When Ga2Al2PAs3 (space group P-4m2) (+0.5% biaxial strain in the (001) plane) is calculated with r²SCAN, the direction-averaged hole mass m_h (harmonic mean) is 0.221 mₑ, the strain energy per atom is 0.469 meV atom⁻¹ and the mean in-plane stress σ_∥ (positive = tensile) is 0.649 GPa.

We ran GLLB-SC on scheelite-type HfGeO4 (remark: doubtful) and found that its direction-averaged hole mass m_h (harmonic mean) is 1.441 mₑ.

When monoclinic K2SiO3 (space group C2/c) is calculated with mBJ (remark: doubtful), the direction-averaged hole mass m_h (harmonic mean) is 5.774 mₑ.

When tetragonal ZnGa6SiN8 (space group P-42m) (+3.6% shear strain between [110] and [001]) is calculated with mBJ (remark: doubtful), the direction-averaged hole mass m_h (harmonic mean) is 0.724 mₑ.

When fluorite ZrO2 is calculated with r²SCAN, the direction-averaged hole mass m_h (harmonic mean) is 0.707 mₑ.

When tetragonal Al3PAs2 (space group I-4m2) (on the lattice of Ga3PAs2) is calculated with LDA, the direction-averaged hole mass m_h (harmonic mean) is 0.275 mₑ, the polycrystalline shear modulus in the Voigt-Reuss-Hill approximation is 45.03 GPa, the Hill-averaged Young's modulus is 114.1 GPa, the C11 is 151.1 GPa and the C12 is 33.34 GPa.

We ran LDA on orthorhombic ordered Sn0.5Ge0.5Se (space group Pmc2_1) (+1% biaxial strain in the (001) plane, other dimensions held) and found that its direction-averaged hole mass m_h (harmonic mean) is 0.346 mₑ, its strain energy per atom is 1.529 meV atom⁻¹ and its mean in-plane stress σ_∥ (positive = tensile) is 1.000 GPa.

When monoclinic HfZrTi2O8 (space group C2/m) (+1% biaxial strain in the (100) plane, other dimensions held) is calculated with LAK, the direction-averaged hole mass m_h (harmonic mean) is 2.002 mₑ.

When a nanosheet of Hf2TeSeS2 (+1.5% biaxial strain in its plane) is calculated with r²SCAN, the direction-averaged hole mass m_h (harmonic mean) is 0.249 mₑ, the strain energy per atom is 4.738 meV atom⁻¹ and the average in-plane stress (tensile positive) is 1.267 N/m.

When Ba6SiGeO10 (space group I-42m) (+1% biaxial strain in the (110) plane, other dimensions held) is calculated with r²SCAN (remark: doubtful), the direction-averaged hole mass m_h (harmonic mean) is 1.240 mₑ.

When hexagonal LiBaBi (space group P-6m2) is calculated with PBE+D3, the direction-averaged hole mass m_h (harmonic mean) is 0.083 mₑ.

We ran r²SCAN on tetragonal BaSnO3 (space group I4/m) (on the lattice of BaTiO3) and found that its direction-averaged hole mass m_h (harmonic mean) is 2.987 mₑ.

When zincblende GaN (+2% biaxial strain in the (110) plane) is calculated with r²SCAN+D4, the direction-averaged hole mass m_h (harmonic mean) is 0.368 mₑ, the strain energy per atom is 11.65 meV atom⁻¹ and the mean in-plane stress σ_∥ (positive = tensile) is 8.149 GPa. As measured, unstrained GaN (P63mc) has a hole mass of 0.6 m_e (300 K).

When wurtzite CdTe is calculated with r²SCAN, the direction-averaged hole mass m_h (harmonic mean) is 0.246 mₑ. Experiment gives CdTe (zincblende, F-43m) a hole mass of 0.63 m_e (300 K).

When monoclinic Mn2SiMoO7 (space group Cm) is calculated with PBEsol, the direction-averaged hole mass m_h (harmonic mean) is 1.368 mₑ and the highest spin magnetic moment among all atomic sites is 3.818 μB.

We ran PBEsol on tetragonal In2Ga2Al3As7 (space group I-4m2) and found that its direction-averaged hole mass m_h (harmonic mean) is 0.117 mₑ.